Task: estimate the rSCAN result for CsRbCl2 (P4/mmm, no. 123) (remark: doubtful).
Answer: directionally averaged hole effective mass (harmonic mean) 1.345 m_e

Q: What does PBE+D3(BJ) give for Na3AuI4 (R-3m, no. 166)?
A: The calculated direct gap E_g,dir is 1.800 eV.